| crystal | symmetry | theory | result | experiment |
|---|---|---|---|---|
| rock-salt potassium bromide | Fm3̄m | DFT (PBEsol) | crystallographic density D_x 2.842 g/cc; average nearest-neighbor distance 3.264 Å; a-axis lattice constant 6.528 Å; mean distance between the potassium site and the 6 closest atoms 3.264 Å | density = 2.75 g/cm³ (rocksalt), a = 6.6 Å (NaCl type, 298 K) |
| AlB2-type VB2 | P6/mmm | DFT (PBEsol) | crystallographic density D_x 5.242 g/cc; average nearest-neighbor distance 1.907 Å; a-axis lattice constant 2.981 Å; lattice constant c 2.987 Å; mean distance between the vanadium site and the 12 closest atoms 2.279 Å | density = 5.1 g/cm³ (hexagonal, theoretical density), a = 3, c = 3.05 Å (AlB2 type, approximate) |
| AgGaSSe | Amm2 | PBE+D3(BJ) | crystallographic density D_x 5.944 g/cc; average nearest-neighbor distance 2.468 Å; a-axis lattice constant 3.591 Å; unit cell dimension b 3.565 Å; lattice constant c 12.60 Å; mean distance between the silver site and the 4 closest atoms 2.545 Å | - |
| InGaSe3 | R3c | DFT (PBE) | crystallographic density D_x 5.702 g/cc; average nearest-neighbor distance 2.580 Å; a-axis lattice constant 6.808 Å; lattice constant c 18.34 Å; mean distance between the selenium site and the 4 closest atoms 2.735 Å | - |
| Sn5Ge4Pb | R3m | DFT (PBEsol) | crystallographic density D_x 5.943 g/cc; average nearest-neighbor distance 2.643 Å; a-axis lattice constant 4.396 Å; lattice constant c 54.65 Å; mean distance between the lead site and the 4 closest atoms 2.856 Å | - |
| orthorhombic FeNbB | Fmmm | DFT (PBE) | crystallographic density D_x 7.683 g/cc; average nearest-neighbor distance 2.308 Å; a-axis lattice constant 4.715 Å; unit cell dimension b 7.449 Å; lattice constant c 7.856 Å; mean distance between the niobium site and the 15 closest atoms 2.711 Å | - |
| monoclinic Cu₂Ge₂Se₃Te | Pm | rev-vdW-DF2 | crystallographic density D_x 6.492 g/cc; average nearest-neighbor distance 2.584 Å; a-axis lattice constant 3.886 Å; unit cell dimension b 3.850 Å; lattice constant c 10.89 Å; β angle of the conventional unit cell 90.34 ° | - |
| monoclinic Sn₂Ni₃In₂ | C2/m | DFT (PBE) | crystallographic density D_x 8.161 g/cc; average nearest-neighbor distance 2.614 Å; a-axis lattice constant 5.321 Å; unit cell dimension b 3.476 Å; lattice constant c 14.19 Å; β angle of the conventional unit cell 93.92 ° | - |